Computed values

Crystal	Symmetry	Functional	Result
HfZnGaAl	Pmmm	r²SCAN	magnitude of e²qQ/h at the Zn site 14.6 MHz; highest pure quadrupole resonance frequency of zinc 4.22 MHz; principal component of the electric field gradient at the gallium site 8.50 ×10²¹ V/m²; asymmetry parameter of the electric field gradient at Ga 0.04; magnitude of e²qQ/h at the Ga site 35.1 MHz; highest pure quadrupole resonance frequency of gallium 17.6 MHz
Zn4B6O12S	I-43m	r²SCAN	magnitude of e²qQ/h at the B site 0.137 MHz; highest pure quadrupole resonance frequency of boron 0.069 MHz; principal component of the electric field gradient at the oxygen site -9.61 ×10²¹ V/m²; asymmetry parameter of the electric field gradient at O 0.82; magnitude of e²qQ/h at the O site 5.95 MHz; highest pure quadrupole resonance frequency of oxygen 1.62 MHz
Pt2Cu2Ge	R-3m	r²SCAN	magnitude of e²qQ/h at the Ge site 34.7 MHz; highest pure quadrupole resonance frequency of germanium 5.79 MHz
Er3BeCrS7	P63	r²SCAN	magnitude of e²qQ/h at the Cr site 3.97 MHz; highest pure quadrupole resonance frequency of chromium 1.98 MHz
LaScNi2Si2	P-3m1	r²SCAN	magnitude of e²qQ/h at the Sc site 9.12 MHz; highest pure quadrupole resonance frequency of scandium 1.95 MHz; principal component of the electric field gradient at the nickel site 4.17 ×10²¹ V/m²; asymmetry parameter of the electric field gradient at Ni 0.00; magnitude of e²qQ/h at the Ni site 16.3 MHz; highest pure quadrupole resonance frequency of nickel 8.17 MHz
BaIn3Bi	I4mm	r²SCAN+rVV10	magnitude of e²qQ/h at the Bi site 507 MHz; highest pure quadrupole resonance frequency of bismuth 84.4 MHz
Sc3Zr2Zn	P4/mmm	r²SCAN	magnitude of e²qQ/h at the Zn site 5.99 MHz; highest pure quadrupole resonance frequency of zinc 1.80 MHz
NaGaH3BP2O10	C2/c	r²SCAN	magnitude of e²qQ/h at the Ga site 11.2 MHz; highest pure quadrupole resonance frequency of gallium 6.16 MHz; principal component of the electric field gradient at the boron site -0.21 ×10²¹ V/m²; asymmetry parameter of the electric field gradient at B 0.45; magnitude of e²qQ/h at the B site 0.203 MHz; highest pure quadrupole resonance frequency of boron 0.105 MHz